{"formula": "cubic Y2O3", "sg": "Ia-3", "case": "H–O defect pair (H_i–O_i), charge 0, spin 1/2, about C1 symmetry, nucleus: Y with 7 O at 2.25 to 2.38 Å, 2.26 Å from the atom with the most spin", "xc": "DD-PBE0 on HSE06 geometries", "remark": "this charge is never the stable one; the isotropic part lacks core polarization", "isotropic HFCC of ⁸⁹Y [MHz]": 8.52, "anisotropic ⁸⁹Y hyperfine parameter b (A∥ = a + 2b) [MHz]": -0.48}